| Compound | Symmetry | System | Theory | Remark | Result |
|---|---|---|---|---|---|
| InGa3AlN5 | Cm | +3% uniaxial strain along [100], other dimensions held | SevenNet-l3i5+D3(BJ) (machine-learned potential) | - | energy relative to the unstrained cell 10.80 meV/atom; uniaxial stress, positive in tension 9.432 GPa |
| MgCdZn$_{4}$O$_{6}$ | Cm, No. 8 | +5.4% shear strain between [001] and [010] | PBEsol | - | energy relative to the unstrained cell 3.815 meV/atom; shear stress 1.821 GPa |
| LiFeS$_{2}$ | C2/m, No. 12 | +3% biaxial strain in the (001) plane | PET-OMat-S (machine-learned potential) | - | energy relative to the unstrained cell 15.85 meV/atom; mean in-plane stress, positive in tension 5.725 GPa |
| Sn$_{4}$GeSi$_{3}$ | Pmm2, No. 25 | -2.4% biaxial strain in the (010) plane | r²SCAN | - | energy relative to the unstrained cell 13.78 meV/atom; mean in-plane stress, positive in tension -3.278 GPa |
| Mg$_{3}$ZnO$_{4}$ | Pm$\bar{3}$m, No. 221 | +1.2% uniaxial strain along [111] | rigid-ion Morse (force field) | - | energy relative to the unstrained cell 1.148 meV/atom; uniaxial stress, positive in tension 3.279 GPa |
| In$_{2}$Ga$_{3}$As$_{5}$ | R3m, No. 160 | +2% biaxial strain in the (0001) plane | PBEsol | - | energy relative to the unstrained cell 7.577 meV/atom; mean in-plane stress, positive in tension 2.435 GPa |
| SnSi$_{3}$ | Pmma, No. 51 | +4.5% uniaxial strain along [010], other dimensions held | SevenNet-0 (machine-learned potential) | - | energy relative to the unstrained cell 14.70 meV/atom; uniaxial stress, positive in tension 4.337 GPa |
| W$_{5}$Mo$_{2}$C$_{7}$ | Cm, No. 8 | +1.2% uniaxial strain along [001] | PET-OMAD-S (machine-learned potential) | - | energy relative to the unstrained cell 2.616 meV/atom; uniaxial stress, positive in tension 6.868 GPa |
| Ti4AlN3 | P63/mmc | -1.5% uniaxial strain along [0001] | PBEsol | - | energy relative to the unstrained cell 2.599 meV/atom; uniaxial stress, positive in tension -5.049 GPa |
| IrCuAl$_{2}$ | P6$_{3}$mc, No. 186 | +2.4% uniaxial strain along [1-100] | SevenNet-0 (machine-learned potential) | - | energy relative to the unstrained cell 2.388 meV/atom; uniaxial stress, positive in tension 2.164 GPa |
| YScSi$_{2}$O$_{7}$ | C2, No. 5 | +3% biaxial strain in the (010) plane, other dimensions held | PBEsol | doubtful | energy relative to the unstrained cell 23.92 meV/atom |
| Rb$_{2}$PdC$_{2}$ | P$\bar{3}$m1, No. 164 | +1.5% biaxial strain in the (0001) plane | AM05 | - | energy relative to the unstrained cell 1.452 meV/atom; mean in-plane stress, positive in tension 0.668 GPa |
| LiAg$_{3}$O$_{2}$ | Ibam, No. 72 | +0.75% biaxial strain in the (001) plane | PET-OMAD-S (machine-learned potential) | - | energy relative to the unstrained cell 0.614 meV/atom; mean in-plane stress, positive in tension 0.961 GPa |
| Fe5CoSe6 | P-3m1 | +1.5% uniaxial strain along [11-20], other dimensions held | PET-OMat-S (machine-learned potential) | - | energy relative to the unstrained cell 1.389 meV/atom; uniaxial stress, positive in tension 1.747 GPa |
| HfZrSe$_{4}$ | I$\bar{4}$m2, No. 119 | -3% uniaxial strain along [001] | PBE | - | energy relative to the unstrained cell 2.529 meV/atom; uniaxial stress, positive in tension -1.022 GPa |
| InAlSb2 | P3m1 | +2% uniaxial strain along [11-20] | PET-OMAD-S (machine-learned potential) | - | energy relative to the unstrained cell 2.228 meV/atom; uniaxial stress, positive in tension 1.149 GPa |
| ZrSnS4 | - | sheet, +2% uniaxial strain in its plane, at right angles to a shortest lattice vector | PBEsol | - | energy relative to the unstrained cell 2.710 meV/atom; uniaxial stress, positive in tension 1.110 N/m |
| 4H-BaMnO$_{3}$ | - | +3% biaxial strain in the (11-20) plane | PET-OMat-S (machine-learned potential) | not the ground state | energy relative to the unstrained cell 17.05 meV/atom; mean in-plane stress, positive in tension 6.425 GPa |
| Zn$_{2}$SSe | P3m1, No. 156 | +3% biaxial strain in the (0001) plane, other dimensions held | PBEsol | - | energy relative to the unstrained cell 17.35 meV/atom; mean in-plane stress, positive in tension 4.394 GPa |
| YRe$_{2}$SiC | Cmcm, No. 63 | +1.5% uniaxial strain along [100] | PET-OMat-S (machine-learned potential) | - | energy relative to the unstrained cell 1.929 meV/atom; uniaxial stress, positive in tension 2.689 GPa |
| SrMg$_{2}$Bi$_{2}$ | P$\bar{3}$m1, No. 164 | -2.4% uniaxial strain along [11-20] | LDA | - | energy relative to the unstrained cell 3.584 meV/atom; uniaxial stress, positive in tension -1.571 GPa |
| TaWMoP3 | Cm | -1% biaxial strain in the (100) plane | PET-MAD-S 1.6 (machine-learned potential) | - | energy relative to the unstrained cell 3.210 meV/atom; mean in-plane stress, positive in tension -3.600 GPa |
| YSc$_{2}$InN$_{4}$ | I$\bar{4}$m2, No. 119 | +1.5% biaxial strain in the (001) plane, other dimensions held | PBEsol | - | energy relative to the unstrained cell 7.319 meV/atom; mean in-plane stress, positive in tension 6.081 GPa |
| SnSiO$_{4}$ | Pmn2$_{1}$, No. 31 | +1.2% biaxial strain in the (001) plane | PBE | - | energy relative to the unstrained cell 3.059 meV/atom; mean in-plane stress, positive in tension 4.213 GPa |